Ge4NiPdRu2 (space group Pm) | r2SCAN | DOS near E_F (about ±0.4 eV) 0.347 states/eV per atom
PdSb5Ti10 (space group C2), neutral point defect V_Sb (next to 10 Ti), calculated in a cell of 32 atoms | r2SCAN | average outward displacement of the defect's nearest neighbors -0.114 Å | largest host-atom relaxation distance 0.380 Å
D019 WIr3 (space group P63/mmc), As substituting for W, 1 in 6 | PBEsol | energy of substitution 2.2 eV
Cu2GeS3 (copper germanium sulphide) (space group Imm2), (100) slab, 5.6-Å-thick slab | r2SCAN | CBM depth below vacuum 5.1 eV
Ir2Ni (101) surface (space group I4/mmm), 10.4-Å-thick slab | r2SCAN | DOS near E_F (about ±0.2 eV) 1.284 states/eV per atom
Mo5Ta4 (110) surface (space group I4/mmm), 13.6-Å-thick slab | r2SCAN | DOS near E_F (about ±0.2 eV) 0.755 states/eV per atom
Sc2Cu2Zn3 (space group C2/m), Cd substituting for Zn (12-fold site), 1 in 12 | r2SCAN+rVV10 (remark: doubtful: it includes the strain energy of another functional's geometry) | energy of substitution 0.4 eV
AsHgP (11-20) surface (space group R3m), 10.2-Å-thick slab | HISS | theoretical band-gap energy 0.3 eV